Calculated properties

Within HSE06, C₁₀H₁₆ClN₂S₄Sb (P-1, No. 2) is found to have a computed direct band gap of 3.63 eV, a computed E_gap with SO coupling of 3.55 eV and a computed Eg^dir (with SOC) of 3.60 eV.

Within r2SCAN, Hf₆Zn₆O (Fd-3m, No. 227) is found to have an average Hf Bader charge of 0.94 e, an average Zn Bader charge of -0.69 e and an average O Bader charge of -1.49 e.

Within r2SCAN, WPt₃ (Pmmn, No. 59) is found to have a CIELAB lightness of 83, a CIELAB a* of -1, a b* of -1 and a CIELAB chroma C* of 1.

Within r2SCAN, the 193Ir Mössbauer spectrum of Y3Mg3RhIrCu (P-6) is found to have an Ir Mössbauer isomer shift with respect to iridium metal of 2.16 mm/s.

spinel Y₂CdSe₄ was studied in r2SCAN+rVV10, where its pressure coefficient of the band gap dE_g/dP equals -13.2 meV/GPa, its computed band gap volume deformation potential equals 0.79 eV, its computed aV (lowest direct gap) equals 0.79 eV and its K equals 59.9 GPa.

MnAs₂S₄ (C2/m, No. 12) was studied in r2SCAN+rVV10, where its electron DOS mass mde equals 1.1 m_0, its NC (300 K) equals 3.1e+19 per cm³, its energy distance to the next-lowest conduction band with the same spin orientation equals 0.03 eV, its effective hole mass equals 2.4 m_0, its density of states effective mass of holes equals 4.4 m_0 and its VB effective density of states at 300 K equals 2.3e+20 per cm³.

NaCuSnO3 (Pnma) was studied in r2SCAN, where its number of 2p electrons per oxygen atom in filled states equals 5.1 and its occupied O 2p band center relative to the valence band maximum equals -4.10 eV.

VNiIr₂ (P4/mmm, No. 123) was studied in r2SCAN, where its real permittivity ε′ at 633 nm equals -4.4 and its imaginary relative permittivity (2nk) at 633 nm equals 54.

Ba2Ta2TeO10 (Pbca) was studied in r2SCAN, where its bulk modulus B0 equals 85 GPa.

MgZn₂Al (Cmcm, No. 63) was studied in r2SCAN, where its magnesium electric field gradient (Vzz) equals 0.54 ×10²¹ V/m², its EFG asymmetry parameter η at the Mg site equals 0.57, its unsigned quadrupole coupling constant (QCC) of Mg equals 2.58 MHz, its highest Mg NQR frequency equals 0.733 MHz, its zinc electric field gradient (Vzz) equals -3.18 ×10²¹ V/m² and its EFG asymmetry parameter η at the Zn site equals 0.06.

Within r2SCAN+U, BaCu(SeO3)2 (P21/c) is found to have a formation energy per atom of -1.5 eV/atom.

Ru5AuGa6 (Immm) was studied in r2SCAN, where its imaginary dielectric function ε2 (interband only) at 3 eV equals 13 and its imaginary dielectric function ε2 (interband only) at 5 eV equals 7.6.

Zr₃FeCo₈ (R3m, No. 160) was studied in r2SCAN, where its Drude plasma frequency equals 2.69 eV, its RMS Fermi velocity equals 2.39 ×10⁵ m/s, its ρ0 × λ equals 18.5 ×10⁻¹⁶ Ω m², its ωp,min equals 2.39 eV, its maximum plasma energy ħω_p equals 2.83 eV and its ρλ along the most favorable axis equals 17.2 ×10⁻¹⁶ Ω m².

Within r2SCAN, Ta3Mn2 (P4/mmm) is found to have a N(EF) including spin-orbit coupling of 0.33 per eV per atom and an E_coh (SOC) of 5.90 eV/atom.

Within r2SCAN, TiMnCo (Imma, No. 74) is found to have a DOS at the Fermi level of 0.54 per eV per atom.

Within r2SCAN+U, NiTeO₂ (P1, No. 1) is found to have an electron effective mass at 10° from [1−10] of 2.0 m_0, an electron effective mass at 9° from [111] of 7.4 m_0 and an effective mass of electrons at an angle of 20° to the normal of the ab plane of 16 m_0.

Sc₆GeAs₂S₃ (C2/m, No. 12) was studied in r2SCAN, where its maximum ρλ over the transport axes equals 20.7 ×10⁻¹⁶ Ω m².

Ni₃Cu₃Al₂ (Pmmm, No. 47) was studied in r2SCAN, where its volume-normalised absorption cross-section of a small spherical particle in water over 400–700 nm equals 19 μm²/μm³ and its volume-normalised absorption cross-section of a small spherical particle in water over 700–1350 nm equals 4.3 μm²/μm³.

Within r2SCAN, Sr5W3O14 (Cc) is found to have an electron DOS mass mde of 2.4 m_0, a NC (300 K) of 9.5e+19 per cm³, a splitting between the lowest and second-lowest conduction bands of 0.00 eV, an effective hole mass of 4.0 m_0, a density of states effective mass of holes of 4.6 m_0 and a VB effective density of states at 300 K of 2.5e+20 per cm³.

Within r2SCAN, KCd₂Zn₂As₂P (R-3m, No. 166) is found to have an average K Bader charge of 0.78 e, an average Cd Bader charge of 0.64 e, an average Zn Bader charge of 0.51 e, an average As Bader charge of -0.99 e and an average P Bader charge of -1.08 e.

Na₂CuH₃ (Cmce, No. 64) was studied in HSE06, where its computed direct band gap equals 3.76 eV and its computed E_gap with SO coupling equals 3.64 eV.

Within r2SCAN, YRuRh2Ga4 (R-3m) is found to have a DOS at the Fermi level of 0.32 per eV per atom.

Within r2SCAN, Bi2MnS4 (C2/m) is found to have an elastic stiffness constant C11 of 67.9 GPa, an elastic stiffness constant C12 of 26.0 GPa, an elastic stiffness constant C13 of 19.4 GPa, an elastic stiffness constant C22 of 93.3 GPa, an elastic stiffness constant C23 of 17.3 GPa and an elastic stiffness constant C33 of 39.3 GPa.

Within r2SCAN, Rh₂AgSi (P4/mmm, No. 123) is found to have a number of 4d electrons per rhodium atom in filled states of 8.5, a barycentre of the filled part of the Rh 4d band referenced to the Fermi energy of -2.76 eV, a number of 4d electrons per silver atom in filled states of 9.8, a barycentre of the filled part of the Ag 4d band referenced to the Fermi energy of -4.42 eV, a number of 3p electrons per silicon atom in filled states of 2.6 and a barycentre of the filled part of the Si 3p band referenced to the Fermi energy of -5.09 eV.

Within r2SCAN, La₂Fe₂P₂N (C2/m, No. 12) is found to have a shortest Fe–N distance of 1.89 Å, a shortest Fe–P distance of 2.29 Å and a shortest La–N distance of 2.64 Å.

ordered CaPd₂Sn₁.₅Ge₀.₅ (P-4m2, No. 115) was studied in r2SCAN, where its DOS at the Fermi level equals 0.43 per eV per atom.

Zn₅Ga₇ (C2/m, No. 12) was studied in r2SCAN, where its imaginary dielectric function ε2 (interband only) at 3 eV equals 9.4 and its imaginary dielectric function ε2 (interband only) at 5 eV equals 2.4.

CsIn₂Cl₃ (Pmc2₁, No. 26) was studied in r2SCAN+rVV10, where its cesium electric field gradient (Vzz) equals -3.49 ×10²¹ V/m², its EFG asymmetry parameter η at the Cs site equals 0.26, its unsigned quadrupole coupling constant (QCC) of Cs equals 0.289 MHz and its highest Cs NQR frequency equals 0.062 MHz.

Within r2SCAN+rVV10, K₃Mg₂PuCl₉ (C2/m, No. 12) is found to have a μ_Pu of 5.40 Bohr magnetons.

BSF (P2₁/m, No. 11) was studied in r2SCAN+rVV10, where its ΔE_hull equals 73 meV atom⁻¹, its cohesive energy of the solid equals 4.96 eV/atom and its mass density equals 2.30 g/cm^3.

Zn2TiO4 (C2/m) was studied in r2SCAN, where its splitting of the top two valence bands equals 0.00 eV.

Within r2SCAN, CoSn₂ (Fm-3m, No. 225) is found to have a DOS at the Fermi level of 0.56 per eV per atom.